Calculated properties

Calculations on TiPtCoAl [F-43m] with r²SCAN (remark: not the ground state) yield a formation enthalpy of -0.89 eV atom⁻¹.
Calculations on Al$_2$BiAsTe$_4$ [P2/m] with PET-OMAD-S (machine-learned potential) yield a formation enthalpy of -0.08 eV atom⁻¹.
Calculations on GaAlIn2As4 [P2/m] with PET-MAD-S 1.6 (machine-learned potential) yield a formation enthalpy of -0.09 eV atom⁻¹.
With r²SCAN, we obtain for ScSb$_3$Se$_4$Te$_2$ [Cm] (remark: doubtful: it includes the strain energy of another functional's geometry) a formation enthalpy of -0.60 eV atom⁻¹.
Calculations on ZrSn7O16 [P1] with GGA-PBEsol (remark: doubtful: the cell isn't fully relaxed) yield a formation enthalpy of -1.86 eV atom⁻¹.
With BEEF-vdW, we obtain for AlNiCu [P4mm] a formation enthalpy of -0.23 eV atom⁻¹.
Calculations on BaAgGaSn$_2$ [I4mm] with HSE yield a formation enthalpy of -0.46 eV atom⁻¹.
Calculations on SnMoTe$_4$ [Pmmn] with HSE (remark: doubtful: it includes the strain energy of another functional's geometry) yield a formation enthalpy of -0.01 eV atom⁻¹.